Calculated properties

Crystal	Symmetry	Method	Result
matlockite-type yttrium oxychloride	-	HSE06 hybrid DFT	calculated least direct gap 6.41 eV
SrMg2Bi2	P-3m1	r2SCAN meta-GGA	formation energy -0.76 eV per atom